| Formula | Symmetry | System | Method | Remark | Result |
|---|---|---|---|---|---|
| indium incorporated at one Al lattice site 4.7 Å beneath the Al-terminated (001) surface of CuAl2 (θ) | - | - | RPBE on rescaled rev-vdW-DF2 geometries | the same calculation in rev-vdW-DF2 missed its lab check on pure metals | substitutional impurity formation energy (μ_In set by gaseous InH3 minus 3/2 H2, μ_Al by bulk solid Al) -1.00 eV |
| half-Heusler MgNiSb | F-43m | at the r2SCAN equilibrium geometry | r²SCAN + Boltzmann transport with a constant mean free path | this method missed its lab check | nH(295 K) from the magnitude of the mean Hall coefficient 2.86 ×10²² cm⁻³; Hall mobility at 295 K divided by the mean free path in nm 2.08 cm²/(V s) |
| Ti-N cleavage by F⁻(aq) in Ti(OH)3-NH2 (oxidized Ti nitride surface, cluster model) | - | with 3 extra explicit water molecules and 1 M etchant, route where the new group first attaches to the metal | r²SCAN-D4/SMD//B3LYP-D4 | this method missed its lab check; the metal has fewer neighbors than in many solids, so may react far more easily than its film; the metal may hold too few waters; ωB97M-V's barriers on metals are below measured ones | ΔG‡(25 °C, largest rise from reactants or any earlier minimum) 19.8 kJ/mol; log10 k (Eyring, per bond, k in s⁻¹, 25 °C, 1 M etchant) 9.3 |
| a shorted capacitor of wurtzite AlN (0001) between TiN(110) electrodes | - | 8 cation planes thick, rock-salt TiN strained to fit the film, abrupt single-domain model, planes counted from the interface that the polarization points away from | r²SCAN+rVV10 | not checked against measurements; the electrode is strained by up to 6.0% | plane-resolved DOS at E = EF in cation plane no. 7 0.0038 per eV per cation; plane-resolved DOS at E = EF in cation plane no. 8 0.021 per eV per cation |